{"compound": "TiNbSb (100) surface", "space_group": "#129", "system": "8.8 Å film", "method": "vdW-DF3-opt2", "density of states within about 0.2 eV of the Fermi level [states/eV per atom]": 1.014}
{"compound": "Ag2HgSnS2Se2", "space_group": "#1", "method": "DFT-r2SCAN", "volume [Å³/atom]": 26.3}
{"compound": "In5As3Sb2", "space_group": "C2/m", "system": "neutral H interstitial, 30-atom cell, from the pure elements", "method": "DFT-HSE06", "remark": "doubtful: it includes the strain energy of another functional's geometry", "formation energy [eV]": 0.30}
{"compound": "Cs6Na2Pb7Sb", "space_group": "#1", "system": "far pair", "method": "PET-OMAD-S (machine-learned potential)", "interaction energy of the pair (negative for attraction) [eV]": 0.036}
{"compound": "1T-tin disulfide", "system": "gold substitutional on tin, 1 in 9", "method": "DFT-HSE06", "remark": "doubtful: the k-mesh, or the interpolation on it, may be too coarse", "computed widest gap near the Fermi level [eV]": 0.395, "net spin moment of the cell [μB]": 0.000, "largest spin moment on one atom [μB]": 0.000, "measured": "undoped SnS2 (CdI2 type, berndtite, P-3m1): band gap 2.2 eV"}
{"compound": "HfZr5N6", "space_group": "#187", "system": "neutral zirconium monovacancy (site 3 of 3), 48-atom cell", "method": "DFT-r2SCAN", "mean outward shift of the defect site's first shell of neighbours [Å]": 0.106, "largest shift of a host atom [Å]": 0.107}
{"compound": "V7Cr (100) surface", "space_group": "#139", "system": "4.2 Å film", "method": "vdW-DF-C09", "density of states within about 0.2 eV of the Fermi level [states/eV per atom]": 1.635}
{"compound": "HCoO2", "space_group": "R-3m", "system": "(11-20) surface, 11.4 Å film", "method": "DFT-PBEsol", "magnetic moment [μB/atom]": 0.16}
{"compound": "Mn2CoAl2B2", "space_group": "#65", "method": "PET-OMat-S (machine-learned potential)", "volume [Å³/atom]": 9.8}
{"compound": "Pt2AuZn6", "space_group": "C2/m", "method": "DFT-PBEsol", "volume [Å³/atom]": 14.2}
{"compound": "Co6BSn2", "space_group": "Fm-3m", "method": "PBEsol+DMFT", "largest lasting moment of a d shell in the paramagnet [μB]": 0.339, "largest instantaneous moment of a d shell [μB]": 1.444, "mass enhancement of the quasiparticles": 1.693}
{"compound": "SrPdGa2", "space_group": "R-3m", "system": "(11-20) surface, 8.6 Å film", "method": "mBEEF", "work function [eV]": 3.51}